Simulation summary

r2SCAN on PBEsol geometries gives Mo$_{45}$N$_{30}$O$_{25}$ with an amorphous structure (melt-quench model) (remark: a learned potential made the glass) an electronic density of states at the Fermi energy of 0.38 states/(eV atom).

PBEsol on rescaled r2SCAN geometries gives a free-standing (100) nanofilm (thickness 1.07 nm) of Al$_{2}$Sc (Fd$\bar{3}$m) (11-layer slab, Al-terminated on both sides) a N(E$_{F}$) of 0.782 states/(eV atom).

r2SCAN on PBEsol geometries gives Ir$_{48}$Ta$_{12}$N$_{40}$ with an amorphous structure (melt-quench model) (remark: some light atoms bonded to each other; its elements have begun to separate, so it may depend on the cell's size; not fully relaxed; a learned potential made the glass) an electronic density of states at the Fermi energy of 0.51 states/(eV atom).

r2SCAN on PBEsol geometries gives Ta$_{72}$Si$_{18}$N$_{10}$ with an amorphous structure (melt-quench model) (remark: a learned potential made the glass) an electronic density of states at the Fermi energy of 0.52 states/(eV atom).